Calculated properties

At the r²SCAN level, FeRuSi2 (P4/mmm) shows a Drude plasma energy ħΩ_p of 4.27 eV, a vF,rms of 6.83 ×10⁵ m/s, a ρ0 × λ of 20.2 ×10⁻¹⁶ Ω m², a lowest free-carrier plasma energy of 4.17 eV, a maximum Drude plasma frequency of 4.32 eV and a product of bulk resistivity and mean free path (ρ0λ) along the optimal axis of 19.6 ×10⁻¹⁶ Ω m².
According to r²SCAN, BaMgAl3 (I-4m2) has a Drude plasma energy ħΩ_p of 3.85 eV, a vF,rms of 6.36 ×10⁵ m/s, a ρ0 × λ of 22.7 ×10⁻¹⁶ Ω m², a lowest free-carrier plasma energy of 2.76 eV, a maximum Drude plasma frequency of 4.30 eV and a product of bulk resistivity and mean free path (ρ0λ) along the optimal axis of 19.4 ×10⁻¹⁶ Ω m².
At the r²SCAN level, Sr3Ge5 (Cmcm) shows a Drude plasma energy ħΩ_p of 2.60 eV, a vF,rms of 4.07 ×10⁵ m/s, a ρ0 × λ of 31.2 ×10⁻¹⁶ Ω m², a lowest free-carrier plasma energy of 2.30 eV, a maximum Drude plasma frequency of 2.77 eV and a product of bulk resistivity and mean free path (ρ0λ) along the optimal axis of 28.2 ×10⁻¹⁶ Ω m².
According to r²SCAN+rVV10, Y6AlTe3Se2 (C2/m) has a Drude plasma energy ħΩ_p of 3.19 eV, a vF,rms of 4.76 ×10⁵ m/s, a ρ0 × λ of 24.8 ×10⁻¹⁶ Ω m², a lowest free-carrier plasma energy of 2.27 eV, a maximum Drude plasma frequency of 3.63 eV and a product of bulk resistivity and mean free path (ρ0λ) along the optimal axis of 19.3 ×10⁻¹⁶ Ω m².
According to r²SCAN, Ta2RhAu (P4mm) has a Drude plasma energy ħΩ_p of 4.25 eV, a vF,rms of 4.74 ×10⁵ m/s, a ρ0 × λ of 13.6 ×10⁻¹⁶ Ω m², a lowest free-carrier plasma energy of 2.63 eV, a maximum Drude plasma frequency of 4.86 eV and a product of bulk resistivity and mean free path (ρ0λ) along the optimal axis of 10.5 ×10⁻¹⁶ Ω m².
At the r²SCAN+rVV10 level, Ca2InBiAs (P21/m) shows a Drude plasma energy ħΩ_p of 4.13 eV, a vF,rms of 10.4 ×10⁵ m/s, a ρ0 × λ of 31.1 ×10⁻¹⁶ Ω m², a lowest free-carrier plasma energy of 0.62 eV, a maximum Drude plasma frequency of 5.31 eV and a product of bulk resistivity and mean free path (ρ0λ) along the optimal axis of 19.0 ×10⁻¹⁶ Ω m².
According to r²SCAN, TaCr2 (Fd-3m) has a Drude plasma energy ħΩ_p of 4.16 eV, a vF,rms of 3.24 ×10⁵ m/s and a ρ0 × λ of 10.2 ×10⁻¹⁶ Ω m².
At the r²SCAN level, Hf3GeC (Cmcm) shows a Drude plasma energy ħΩ_p of 4.05 eV, a vF,rms of 4.86 ×10⁵ m/s, a ρ0 × λ of 15.2 ×10⁻¹⁶ Ω m², a lowest free-carrier plasma energy of 3.22 eV, a maximum Drude plasma frequency of 5.31 eV and a product of bulk resistivity and mean free path (ρ0λ) along the optimal axis of 8.96 ×10⁻¹⁶ Ω m².
According to r²SCAN, LaTc2Si2B (P4/mmm) has a Drude plasma energy ħΩ_p of 2.14 eV, a vF,rms of 3.21 ×10⁵ m/s, a ρ0 × λ of 37.1 ×10⁻¹⁶ Ω m², a lowest free-carrier plasma energy of 1.91 eV, a maximum Drude plasma frequency of 2.24 eV and a product of bulk resistivity and mean free path (ρ0λ) along the optimal axis of 31.8 ×10⁻¹⁶ Ω m².
According to r²SCAN, TiVMo2 (F-43m) has a Drude plasma energy ħΩ_p of 4.39 eV, a vF,rms of 3.61 ×10⁵ m/s and a ρ0 × λ of 10.0 ×10⁻¹⁶ Ω m².
According to r²SCAN, BaCr5S8 (C2/m) has a Drude plasma energy ħΩ_p of 0.66 eV, a vF,rms of 0.69 ×10⁵ m/s, a ρ0 × λ of 89.2 ×10⁻¹⁶ Ω m², a lowest free-carrier plasma energy of 0.34 eV, a maximum Drude plasma frequency of 0.98 eV and a product of bulk resistivity and mean free path (ρ0λ) along the optimal axis of 44.0 ×10⁻¹⁶ Ω m².
At the r²SCAN level, La2Rh4ZnAs3 (P-4m2) shows a Drude plasma energy ħΩ_p of 3.05 eV, a vF,rms of 3.60 ×10⁵ m/s, a ρ0 × λ of 21.1 ×10⁻¹⁶ Ω m², a lowest free-carrier plasma energy of 1.77 eV, a maximum Drude plasma frequency of 3.52 eV and a product of bulk resistivity and mean free path (ρ0λ) along the optimal axis of 16.1 ×10⁻¹⁶ Ω m².
At the r²SCAN level, W2AlB (P63/mmc) shows a Drude plasma energy ħΩ_p of 5.10 eV, a vF,rms of 5.00 ×10⁵ m/s, a ρ0 × λ of 10.9 ×10⁻¹⁶ Ω m², a lowest free-carrier plasma energy of 3.23 eV, a maximum Drude plasma frequency of 5.82 eV and a product of bulk resistivity and mean free path (ρ0λ) along the optimal axis of 8.73 ×10⁻¹⁶ Ω m².
At the r²SCAN level, Ti6Fe5Ni (Cmmm) shows a Drude plasma energy ħΩ_p of 3.91 eV, a vF,rms of 3.99 ×10⁵ m/s, a ρ0 × λ of 13.8 ×10⁻¹⁶ Ω m², a lowest free-carrier plasma energy of 3.83 eV, a maximum Drude plasma frequency of 4.04 eV and a product of bulk resistivity and mean free path (ρ0λ) along the optimal axis of 13.1 ×10⁻¹⁶ Ω m².
According to r²SCAN, TaAl7 (Fm-3m) has a Drude plasma energy ħΩ_p of 5.26 eV, a vF,rms of 5.44 ×10⁵ m/s and a ρ0 × λ of 11.5 ×10⁻¹⁶ Ω m².
At the r²SCAN+rVV10 level, La8BiSb5 (I-4) shows a Drude plasma energy ħΩ_p of 1.83 eV, a vF,rms of 1.94 ×10⁵ m/s, a ρ0 × λ of 30.3 ×10⁻¹⁶ Ω m², a lowest free-carrier plasma energy of 1.81 eV, a maximum Drude plasma frequency of 1.86 eV and a product of bulk resistivity and mean free path (ρ0λ) along the optimal axis of 29.9 ×10⁻¹⁶ Ω m².